Simulation summary

VPt4 (I4/m) by vdW-DF-cx -> D(E) averaged from about 0.2 eV below to about 0.2 eV above EF 1.238 states/eV per atom
monoclinic NbW2AlN4 (Pm), neutral V(N) (site 1 of 4), 32-atom supercell by r2SCAN-L (remark: doubtful: the average over energy may be far from the value at the Fermi level itself, and can even change the other way) -> D(E) averaged from about 0.4 eV below to about 0.4 eV above EF 0.391 states/eV per atom
hexagonal Mg3Y3Ir2Au(10-10) slab (P-62m), 6.4 Å thick film by r2SCAN+SOC -> vacuum work function 3.21 eV
Ca4AuSnN2 (Amm2), (110) surface, 7.1 Å film by r2SCAN+D3(BJ) -> D(E) averaged from about 0.2 eV below to about 0.2 eV above EF 0.438 states/eV per atom
triclinic LiCl2 (P-1), neutral V(Cl) (1-fold site), 24-atom supercell by GW (G₀W₀@HSE06) (remark: doubtful) -> calculated largest gap near EF 4.667 eV
monoclinic HgZn2Te3(010) slab (Cc), 19.8 Å thick film by PBEsol+D3(BJ) -> electron affinity (EA) 4.09 eV
tetragonal TiTaNbRu3(110) slab (P4mm), 4.3 Å thick film by HSE06 -> D(E) averaged from about 0.2 eV below to about 0.2 eV above EF 0.599 states/eV per atom
TlHF2, (100) thin film, around 9 Å in thickness, indices relative to the ordered structure's axes, outermost F exchanged for Cl by HSE06 -> electron affinity (EA) 4.28 eV
rhombohedral AgSnBi (R-3m) by r2SCAN -> D(E) averaged from about 0.2 eV below to about 0.2 eV above EF 0.268 states/eV per atom
monoclinic Pb5SnSe3Te3 (Cm), neutral Sn(Te) (site 1 of 3), 36-atom supercell by N12 (remark: doubtful: the moment doesn't fit the electron count, so bands are partly filled on this k-mesh) -> cell spin magnetic moment 0.637 μB, largest atomic spin magnetic moment 0.087 μB
ScIn3S6 (P21/m) by PET-OMat-S (machine-learned potential) -> lowest ω_opt(Γ) (< 0 if imaginary) 21.64 cm-1
Pt3NiO8 (R-3m), sheet, 1 layer by HISS -> IP 9.37 eV